Calculated properties

compound & space group & method & remark & result & experiment \\
\hline
La10Si8N3 & P-62m, No. 189 & DFT-r2SCAN & - & worst-axis ρ0λ 74.2 ×10⁻¹⁶ Ω m² & - \\
Eu3Rh & Pnma & DFT-r2SCAN & - & EFG Vzz (Rh) 4.17 ×10²¹ V/m²; ηQ(Rh) 0.61 & - \\
AuPtHf2 & P2_1/m, No. 11 & DFT-r2SCAN & - & density of states at the Fermi energy including spin-orbit interaction 0.59 per eV per atom & - \\
AlZr2Si2 & C2/c, No. 15 & DFT-r2SCAN & - & ħω_p (intraband, unscreened) 3.96 eV; minimum unscreened plasma energy over polarizations 3.74 eV; ħω of the lowest plasmon 17.69 eV; solar energy absorption of an opaque layer 44 %; light transmittance τv of a 10 nm layer 24 %; width of the hyperbolic region 0.00 eV & - \\
GaInSeS & P-3m1, No. 164 & r2SCAN+rVV10 & - & shear modulus 18.3 GPa; Young modulus 46.1 GPa; Poisson ratio 0.26; mass per unit volume 4.81 g/cc; B 27.7 GPa; universal anisotropy factor AU 2.2 & - \\
CsTl2ZnF5 & I4/mcm & DFT-r2SCAN & - & average QTAIM atomic volume of Cs 32.2 Å³; average QTAIM atomic volume of Tl 27.8 Å³; average QTAIM atomic volume of Zn 11.0 Å³; average QTAIM atomic volume of F 15.5 Å³ & - \\
Pd7Ca2 & R-3m, No. 166 & DFT-r2SCAN & - & V/N 18.2 Å3/atom & - \\
pentacalcium trialuminate & Cmc2_1, No. 36 & DFT-r2SCAN & - & shear modulus 49.6 GPa; Young modulus 130 GPa; Poisson ratio 0.31; mass per unit volume 3.06 g/cc; B 112 GPa; universal anisotropy factor AU 0.75 & density = 3067 kg/m³ (X-ray density) \\
GaMnCuS3 & Cm, No. 8 & DFT-r2SCAN & - & elastic constant C44 35.7 GPa; elastic constant C55 30.4 GPa; elastic constant C66 19.3 GPa; elastic constant C15 -3.6 GPa; elastic constant C25 -8.7 GPa; elastic constant C35 12.1 GPa & - \\
Sn4Zr6Y & R-3m, No. 166 & DFT-r2SCAN & metallic, and in good metals electrons carry most of the heat & bulk/shear modulus ratio 3.15; longitudinal elastic wave velocity (vl) 4.41 km/s; transverse elastic wave velocity vt 2.08 km/s; average sound velocity 2.34 km/s; TD 244 K; minimum lattice contribution to the thermal conductivity 0.58 W m-1 K-1 & - \\
C12H20MnN6O8S2 & C2/m, No. 12 & r2SCAN+rVV10 & - & effective density of states in the valence band at 300 K 6.3e+20 per cm³; valence-band separation Ev1 − Ev2 within the VBM spin channel 0.13 eV; magnitude of the VBM offset between spin channels 1.27 eV & - \\
CrMg2SrN4 & Pmn2_1, No. 31 & DFT-r2SCAN & - & elastic constant C44 30.3 GPa; elastic constant C55 66.2 GPa; elastic constant C66 67.2 GPa & - \\
GaPtNiMg & I-4m2, No. 119 & DFT-r2SCAN & - & ΔEf -0.57 eV per atom & - \\
Pt8V2Ta & C2/m, No. 12 & DFT-r2SCAN & - & first-neighbor distance r(V–Pt) 2.62 Å; Pt–Pt nearest-neighbor distance 2.70 Å; first-neighbor distance r(Ta–Pt) 2.77 Å & - \\
PdCe2Si3 & P6/mmm, No. 191 & DFT-r2SCAN & - & ΔEf -0.93 eV per atom & - \\
AgSrSCl & R-3m, No. 166 & r2SCAN+rVV10 & - & average QTAIM atomic volume of Ag 20.6 Å³; average QTAIM atomic volume of Sr 18.3 Å³; average QTAIM atomic volume of S 26.3 Å³; average QTAIM atomic volume of Cl 33.6 Å³ & - \\
AgCu2Sr2 & Immm, No. 71 & DFT-r2SCAN & - & ΔEf -0.07 eV per atom & - \\
K2NiF4-type rubidium tetrafluorozincate & - & DFT-HSE06 & - & calculated minimum vertical gap between the valence and conduction bands 7.95 eV; calculated band gap with SOC 6.80 eV & - \\
Pt9Ho2Ge3 & C2/c, No. 15 & DFT-r2SCAN & - & ΔEf -0.85 eV per atom & - \\
BeTlCsBr4 & P2_1/m, No. 11 & r2SCAN+rVV10 & - & effective mass of electrons 0.61 mₑ & - \\
OsPaFeO6 & C2/c, No. 15 & DFT-HSE06 & - & calculated E_gap 1.08 eV & - \\
Ga2Ag2Mg & R-3m, No. 166 & DFT-r2SCAN & - & Re(ε) at 633 nm -12; absorptive part ε2 of the complex permittivity for 633 nm light 26 & - \\
SnIn3Rh2Ca2 & Cm, No. 8 & DFT-r2SCAN & - & worst-axis ρ0λ 24.6 ×10⁻¹⁶ Ω m² & - \\
La2NiRh4P3 & P-4m2 & DFT-r2SCAN & - & modulus of the nickel nuclear quadrupole coupling e²Qq/h 7.03 MHz; highest nuclear quadrupole resonance frequency of nickel 3.51 MHz & - \\
T2-phase Ta5GeB2 & - & DFT-r2SCAN & - & K0 249 GPa & - \\
Ni9TaHf2 & P4/mmm, No. 123 & DFT-r2SCAN & - & calculated E_gap 0.00 eV & - \\
C16H19BrN2O2 & P2_1, No. 4 & r2SCAN+rVV10 & - & occupation n_2p per N atom 3.2; normalized first moment of the occupied N 2p projected density of states about the VBM -6.23 eV; occupation n_4p per Br atom 5.0; normalized first moment of the occupied Br 4p projected density of states about the VBM -2.95 eV & - \\
Ga2Zn2Mg2La & R-3m, No. 166 & DFT-r2SCAN & - & occupation n_4s per Ga atom 1.4; occupied Ga 4s band center relative to the Fermi level -6.71 eV; occupation n_4p per Ga atom 3.4; occupied Ga 4p band center relative to the Fermi level -2.40 eV & - \\
Ag2Ba8Ge & Cm, No. 8 & DFT-r2SCAN & - & occupation n_5p per Ba atom 6.0; occupied Ba 5p band center relative to the Fermi level -14.59 eV; occupation n_4d per Ag atom 9.9; occupied Ag 4d band center relative to the Fermi level -4.86 eV; occupation n_4s per Ge atom 1.8; occupied Ge 4s band center relative to the Fermi level -7.41 eV & - \\
VPd5Pt4 & C2/m & DFT-r2SCAN & - & shear modulus 75.5 GPa; Young modulus 203 GPa; Poisson ratio 0.34; mass per unit volume 15.2 g/cc; B 218 GPa; universal anisotropy factor AU 0.64 & - \\
AuTiB & Cmcm, No. 63 & DFT-r2SCAN & - & Re(ε) at 633 nm 3.8; absorptive part ε2 of the complex permittivity for 633 nm light 21 & - \\
Li2Ag2MgCl6 & C2/m & DFT-r2SCAN & - & occupation n_4d per Ag atom 9.9; normalized first moment of the occupied Ag 4d projected density of states about the VBM -1.61 eV; occupation n_3p per Cl atom 5.7; normalized first moment of the occupied Cl 3p projected density of states about the VBM -2.66 eV & - \\